initially clean monoclinic ZrO$_2$($\bar{1}$11) with 10.5 HF per nm² adsorbed, 1.33 nm² supercell / r2SCAN+rVV10 (remark: a rebuilt layer, which a real surface needn't reach; from a provisional projection) / pre-modification mean ICOHP of the back bonds to Zr that survive, at surface O that becomes bonded to 1 added H: -4.98 eV / bond-averaged ICOHP for intact back bonds from surface O with 1 added H to neighboring Zr, after modification: -4.20 eV